Within binary-encounter-Bethe (BEB) theory on G0W0 levels//ωB97X-D3(BJ), gaseous SnCl3(OMe) (name: trichloro(methoxo)tin) (remark: not checked against measurements) is found to have an energy of the electron-impact ionisation cross-section maximum of 72 eV.
Within binary-encounter-Bethe (BEB) theory on G0W0 levels//ωB97X-D3(BJ), gaseous triaz (name: the neutral radical of the 1,3-diisopropyltriazenido ligand) (remark: not checked against measurements) is found to have an energy of the electron-impact ionisation cross-section maximum of 76 eV.
Within binary-encounter-Bethe (BEB) theory on G0W0 levels//ωB97X-D3(BJ), gaseous SiCl3(NEtMe) (name: trichloro(ethylmethylamino)silane) (remark: not checked against measurements) is found to have an energy of the electron-impact ionisation cross-section maximum of 72 eV.
Within binary-encounter-Bethe (BEB) theory on G0W0 levels//ωB97X-D3(BJ), gaseous InH2(NHtBu) (name: (tert-butylamido)dihydridoindium) (remark: not checked against measurements) is found to have an energy of the electron-impact ionisation cross-section maximum of 73 eV.